When TaW4Ti (space group Cmm2) is calculated with EAM (force field), the lowest Γ-point phonon frequency excluding acoustic modes (imaginary reported as negative) is 46.47 cm^-1. When CoNi2Ga3 (space group P4/mmm) (under an applied pressure of 6 GPa) is calculated with r2SCAN, the lowest Γ-point phonon frequency excluding acoustic modes (imaginary reported as negative) is 117.9 cm^-1. When 2H-tungsten disulfide (shear strain of +2.25% between the [11-20] and [0001] directions) is calculated with HSE06+D3, the lowest Γ-point phonon frequency excluding acoustic modes (imaginary reported as negative) is 19.95 cm^-1. When InGaAlP3 (space group Cm) is calculated with PET-OMAD-S+D3(BJ) (machine-learned potential), the lowest Γ-point phonon frequency excluding acoustic modes (imaginary reported as negative) is 71.26 cm^-1, the mean phonon thermal conductivity κ_ph at a temperature of 300 K is 27.67 W/mK and the direction-averaged lattice contribution to the thermal conductivity at room temperature with every element isotopically pure is 27.89 W/mK. When Li3HF2 (space group Immm) is calculated with SevenNet-0 (machine-learned potential), the lowest Γ-point phonon frequency excluding acoustic modes (imaginary reported as negative) is 183.8 cm^-1. When Pb4CdSTe4 (space group R-3m) (under an applied pressure of 2 GPa) is calculated with CHGNet 0.3.0 (machine-learned potential), the lowest Γ-point phonon frequency excluding acoustic modes (imaginary reported as negative) is 18.44 cm^-1. When Mg4HgO5 (space group C2/m) is calculated with PET-MAD-S 1.6 (machine-learned potential), the lowest Γ-point phonon frequency excluding acoustic modes (imaginary reported as negative) is 82.87 cm^-1, the mean phonon thermal conductivity κ_ph at a temperature of 300 K is 3.862 W/mK and the direction-averaged lattice contribution to the thermal conductivity at room temperature with every element isotopically pure is 3.898 W/mK. We ran r²SCAN+D3(BJ) on CaGa2SiN4 (space group I-42m) (under an applied pressure of 6 GPa) and found that its lowest Γ-point phonon frequency excluding acoustic modes (imaginary reported as negative) is 204.3 cm^-1, its one-third of the trace of the high-frequency dielectric tensor is 5.344, its n_∞ (orientational average) is 2.312 and its extraordinary minus ordinary refractive index is -0.073. We ran PBEsol on RuIn3 (space group P4_2/mnm) (shear strain of +2.4% between the [001] and [110] directions) and found that its lowest Γ-point phonon frequency excluding acoustic modes (imaginary reported as negative) is 47.56 cm^-1. When YAgAu2 (space group I4/mmm) is calculated with PBEsol, the lowest Γ-point phonon frequency excluding acoustic modes (imaginary reported as negative) is 71.79 cm^-1. We ran EAM (force field) on hcp aluminum (space group P6_3/mmc) (-0.8% [0001] uniaxial strain) and found that its lowest Γ-point phonon frequency excluding acoustic modes (imaginary reported as negative) is 134.5 cm^-1. We ran r2SCAN on Ca4Cu4SbAs3 (space group I4mm) (at 20 GPa) and found that its lowest Γ-point phonon frequency excluding acoustic modes (imaginary reported as negative) is 80.15 cm^-1. When YZn2Ge (space group P4/mmm) (+2.4% biaxial strain in (001), no Poisson relaxation) is calculated with HSE06, the lowest Γ-point phonon frequency excluding acoustic modes (imaginary reported as negative) is 48.20 cm^-1. When Fe3PtMn2 (space group Cmmm) (lattice parameters set to Fe3PtPd2 values) is calculated with MACE-MPA-0 (machine-learned potential), the lowest Γ-point phonon frequency excluding acoustic modes (imaginary reported as negative) is 102.5 cm^-1. We ran PBEsol on rhombohedral barium bismuthate (space group R-3) and found that its lowest Γ-point phonon frequency excluding acoustic modes (imaginary reported as negative) is -36.61 cm^-1. When ZrTi2S3Se3 (space group P3m1) is calculated with r²SCAN+D3(BJ), the lowest Γ-point phonon frequency excluding acoustic modes (imaginary reported as negative) is 25.10 cm^-1. When CoPt3 (space group Pm-3m) is calculated with EAM (force field), the lowest Γ-point phonon frequency excluding acoustic modes (imaginary reported as negative) is 107.0 cm^-1. We ran MACE-MPA-0 (machine-learned potential) on Co5Al4Ge (space group P4/mmm) (-0.5% [001] uniaxial strain) and found that its lowest Γ-point phonon frequency excluding acoustic modes (imaginary reported as negative) is 93.48 cm^-1. We ran PBEsol on KNa2SbSe3S (space group Cm) and found that its lowest Γ-point phonon frequency excluding acoustic modes (imaginary reported as negative) is 54.12 cm^-1. When ZrPd3Si2 (space group P6/mmm) is calculated with HSE06, the lowest Γ-point phonon frequency excluding acoustic modes (imaginary reported as negative) is -78.61 cm^-1. We ran PBEsol on ZnAl2Se4 (space group I-42m) and found that its lowest Γ-point phonon frequency excluding acoustic modes (imaginary reported as negative) is 84.47 cm^-1, its mean phonon thermal conductivity κ_ph at a temperature of 300 K is 8.199 W/mK, its in-plane (⊥ c) lattice thermal conductivity at room temperature is 8.776 W/mK, its phonon thermal conductivity along the c-axis at room temperature is 7.045 W/mK and its direction-averaged lattice contribution to the thermal conductivity at room temperature with every element isotopically pure is 8.546 W/mK. When Mg3BN3 (magnesium boron nitride) (space group P4/mmm) (under an applied pressure of 15 GPa) is calculated with LDA, the lowest Γ-point phonon frequency excluding acoustic modes (imaginary reported as negative) is 141.4 cm^-1. We ran HSE06 on Fe3Co4Ge (space group P4/mmm) and found that its lowest Γ-point phonon frequency excluding acoustic modes (imaginary reported as negative) is 168.6 cm^-1. We ran SOGGA11 on Ca4BiTe2Br (space group I4/mmm) (under an applied pressure of 2 GPa) and found that its lowest Γ-point phonon frequency excluding acoustic modes (imaginary reported as negative) is 45.03 cm^-1. We ran r2SCAN on orthorhombic Ag3Sn (uniaxially strained by +1.5% along [010], zero transverse strain) and found that its lowest Γ-point phonon frequency excluding acoustic modes (imaginary reported as negative) is 59.65 cm^-1. We ran rVV10 on BiAs3S2Te4 (space group R3m) and found that its lowest Γ-point phonon frequency excluding acoustic modes (imaginary reported as negative) is -72.03 cm^-1. We ran r2SCAN on CsBaHgSb (space group F-43m) and found that its lowest Γ-point phonon frequency excluding acoustic modes (imaginary reported as negative) is 38.18 cm^-1. We ran PBEsol on Nb4N5 (space group I4/m) (under biaxial strain of +1.6% in the (001) plane) and found that its lowest Γ-point phonon frequency excluding acoustic modes (imaginary reported as negative) is 112.5 cm^-1. We ran PET-OMAD-S (machine-learned potential) on Mo3Au2 (space group I4/mmm) and found that its lowest Γ-point phonon frequency excluding acoustic modes (imaginary reported as negative) is 114.5 cm^-1. We ran MACE-MPA-0 (machine-learned potential) on Zr4AsN2S (space group P-6m2) and found that its lowest Γ-point phonon frequency excluding acoustic modes (imaginary reported as negative) is 83.88 cm^-1. When CaFeRuGe2 (space group I-4m2) is calculated with HSE06, the lowest Γ-point phonon frequency excluding acoustic modes (imaginary reported as negative) is 125.8 cm^-1. When Li2HgSnSeTe3 (space group Cm) (+1.6% uniaxial strain along [010]) is calculated with r2SCAN, the lowest Γ-point phonon frequency excluding acoustic modes (imaginary reported as negative) is 32.16 cm^-1.